First-principles data

| compound | space group | system | theory | remark | atomic p spin population ρ_p (PAW sphere) [electrons] |
|---|---|---|---|---|---|
| α-quartz silica | - | Ga_Si–N_O complex, charge 0, spin 1, about C1 symmetry, nucleus: O with 1 Si at 1.59 Å and 1 Ga at 1.77 Å, 2.86 Å from the atom with the most spin | DFT-HSE06 | - | 0.011 |
| monoclinic hafnium oxide | No. 14 | Co_Hf, charge +1, spin 1, about C1 symmetry, nucleus: O with 3 Hf at 2.04 to 2.17 Å, 4.01 Å from the atom with the most spin | DFT-HSE06 | a lower, rearranged state exists; the ground state is unsure | 0.034 |
| β-silicon nitride | No. 176 | P_Si–V_N complex, charge +1, spin 1/2, on the N site with 3 Si at a mean 1.74 Å, about C1 symmetry, nucleus: N with 1 P at 1.68 Å and 2 Si at 1.75 to 1.77 Å, 1.68 Å from the atom with the most spin | DFT-HSE06 | this charge is never the stable one | 0.026 |
| α-Al2O3 | R-3c | Mg on Al's site next to interstitial H, charge +1, spin 1/2, about C1 symmetry, nucleus: O with 4 Al at 1.87 to 2.03 Å, 2.46 Å from the atom with the most spin | DFT-HSE06 | this charge is never the stable one | 0.113 |